Simulation summary

According to r2SCAN, La2Mg6Sn3 (P-62m) has an interband ε2 (3 eV) of 16 and an interband ε2 (5 eV) of 5.4.

According to r2SCAN+rVV10, Br2Te2U (P-1, no. 2) has an electron mass within layers of 16 m_e, an electron density of states mass of 8.0 m_e, an effective density of conduction states at 300 K of 5.7e+20 per cm³, a distance to the next conduction band of its spin of 0.00 eV, a hole mass of 3.5 m_e and a hole mass within layers of 7.3 m_e.

According to r2SCAN+U, Fe2LaO8Pa (I-4m2, no. 119) has an electron density of states mass of 9.2 m_e, an effective density of conduction states at 300 K of 7e+20 per cm³, a distance to the next conduction band of its spin of 0.07 eV, a hole mass of 1.5 m_e, a hole density of states mass of 2.1 m_e and an effective density of valence states at 300 K of 7.8e+19 per cm³.

At the r2SCAN+U level, F6MnV (P-1, no. 2) shows an electron mass (at 19° from a) of 3.8 m_e, an electron mass (at 11° from [10−1]) of 7.5 m_e and an electron mass (at 4° from the normal to the ac plane) of 20 m_e.